Computed values

According to r²SCAN+D4, a (100) slab of InLaO [P4/nmm] (6.1 Å slab) (remark: doubtful) has a DOS within ~0.2 eV of EF of 0.494 states/eV per atom.

According to HSEsol, the (100) surface of LaRuNAs [P4/nmm] (4.0 Å film) has a DOS within ~0.2 eV of EF of 0.514 states/eV per atom.

According to optB88-vdW, a (110) slab of Ru3B [Cmcm] (5.3 Å slab) has a DOS within ~0.2 eV of EF of 1.114 states/eV per atom.

According to r²SCAN, a 2D sheet of SnMnSe4 [P2/m] (3 layers thick) has a DOS within ~0.2 eV of EF of 0.170 states/eV per atom, a near-EF spin polarization of 39.37 % and a largest local magnetic moment (spin contribution) of 3.412 μ_B.

According to r²SCAN, a (110) slab of ZnRhSc2 [Fm-3m] (4.6 Å slab) has a DOS within ~0.2 eV of EF of 1.005 states/eV per atom.

According to GGA-PBEsol, a (0001) slab of Al2CuAg2 [R-3m] (10.7 Å slab) (remark: doubtful) has a DOS within ~0.2 eV of EF of 0.282 states/eV per atom.

According to r²SCAN+rVV10, the (110) surface of TiNbV [P4/nmm] (6.7 Å film) has a DOS within ~0.2 eV of EF of 1.430 states/eV per atom.

At the r²SCAN level, a (10-10) slab of NiTiSi [P-62m] (20.9 Å slab) shows a DOS within ~0.2 eV of EF of 0.648 states/eV per atom.

According to HSE, a (100) slab of Rh3RuHf4 [I4/mmm] (11.3 Å slab) has a DOS within ~0.2 eV of EF of 0.442 states/eV per atom.

At the GGA-PBEsol level, a (110) slab of PtNb4 [C2/m] (13.0 Å slab) shows a DOS within ~0.2 eV of EF of 0.960 states/eV per atom.

At the r²SCAN level, a (10-10) slab of ZnPtSr [P-62m] (18.8 Å slab) shows a DOS within ~0.2 eV of EF of 0.272 states/eV per atom.

According to HSE12s, a (10-10) slab of NiAs-type niobium monosulfide [P6_3/mmc] (11.3 Å slab) has a DOS within ~0.2 eV of EF of 0.446 states/eV per atom.

At the r²SCAN+rVV10 level, a (010) slab of AgSrBa2 [Pnma] (5.5 Å slab) shows a DOS within ~0.2 eV of EF of 1.200 states/eV per atom.

At the GGA-PBEsol level, PtAuAgZn [P4mm] shows a DOS within ~0.2 eV of EF of 0.265 states/eV per atom, a Fermi-surface average of vF of 10.33 10⁵ m/s, a Hill shear modulus of 46.29 GPa, a polycrystalline Young's modulus (Hill) of 127.0 GPa, a second-order elastic constant C11 of 247.4 GPa and a second-order elastic constant C12 of 107.7 GPa.

According to GGA-PBEsol, a (110) slab of Al2Ca4N [I4_1/amd] (5.1 Å slab) has a DOS within ~0.2 eV of EF of 0.706 states/eV per atom.

At the HISS level, Ta2PtSe6 [C2/m] shows a DOS within ~0.2 eV of EF of 0.118 states/eV per atom.

At the r²SCAN level, a (010) slab of GaIn2Mg3 [Cmmm] (13.6 Å slab) (remark: doubtful) shows a DOS within ~0.2 eV of EF of 0.358 states/eV per atom.

At the r²SCAN level, the (100) surface of Hf6MoAl [I4/mmm] (9.0 Å film) shows a DOS within ~0.2 eV of EF of 0.899 states/eV per atom.

According to GGA-PBEsol, a (100) slab of Zr3Hf2C5 [C2/m] (19.0 Å slab) has a DOS within ~0.2 eV of EF of 0.321 states/eV per atom.

According to rVV10, a 2D sheet of ReW2S3Se3 [Cm] (2 layers thick) has a DOS within ~0.2 eV of EF of 0.607 states/eV per atom.

According to HSE, a (100) slab of Ir2SrSi2 [I4/mmm] (4.1 Å slab) has a DOS within ~0.2 eV of EF of 0.472 states/eV per atom.

At the GGA-PBEsol level, Al6FeGe2 [P-62m] shows a DOS within ~0.2 eV of EF of 0.288 states/eV per atom, a Hill shear modulus of 52.83 GPa, a polycrystalline Young's modulus (Hill) of 133.4 GPa, a second-order elastic constant C11 of 175.5 GPa, a second-order elastic constant C12 of 66.80 GPa and a second-order elastic constant C13 of 52.74 GPa.

At the r²SCAN+rVV10+SOC level, a (10-10) slab of In3AgPt2Y3 [P-62m] (20.0 Å slab) (remark: doubtful) shows a DOS within ~0.2 eV of EF of 0.503 states/eV per atom.

At the r²SCAN+rVV10 level, a (10-10) slab of SnNi [P6/mmm] (10.6 Å slab) shows a DOS within ~0.2 eV of EF of 0.613 states/eV per atom.

At the DFT-LDA level, a (10-10) slab of Pt5W [R32] (6.9 Å slab) shows a DOS within ~0.2 eV of EF of 0.973 states/eV per atom.

According to HSE, a (100) slab of Rh2KP2 [I4/mmm] (3.9 Å slab) has a DOS within ~0.2 eV of EF of 0.547 states/eV per atom.

According to HSE, Pd6La2P [R-3m] has a DOS within ~0.2 eV of EF of 0.392 states/eV per atom.

At the vdW-DF3-opt1 level, a (100) slab of BiHfMg [P4/nmm] (4.3 Å slab) shows a DOS within ~0.2 eV of EF of 1.391 states/eV per atom.

According to MS0, a (100) slab of Sn2Ga2In3 [C2/m] (15.3 Å slab) (remark: doubtful) has a DOS within ~0.2 eV of EF of 0.381 states/eV per atom.

At the r²SCAN level, Bi3Te2Se2 [C2/m] shows a DOS within ~0.2 eV of EF of 0.360 states/eV per atom.

At the r²SCAN level, the (100) surface of Nb7Ru [I4/mmm] (9.1 Å film) shows a DOS within ~0.2 eV of EF of 0.942 states/eV per atom.

According to HSE, a (100)-oriented film of Co2CaP2 (approximately 8 Å thick, indexed in the ordered unit cell, with Sr on the outermost Ca sites) has a DOS within ~0.2 eV of EF of 0.465 states/eV per atom.